DFT results

Mo [Im-3m, cubic] by BLYP => second-order elastic constant C33 416 GPa, second-order elastic constant C44 82.1 GPa, second-order elastic constant C66 82.1 GPa [experiment: C44 109 GPa (bcc, single crystal, 300 K)]